{"formula": "MnTaZr2", "sg": "P4mm, #99", "xc": "r2SCAN", "DOS at the Fermi level [per eV per atom]": 1.02}
{"formula": "BaHInPb", "sg": "P3m1, #156", "xc": "r²SCAN+rVV10", "VB1–VB2 splitting [eV]": 0.00}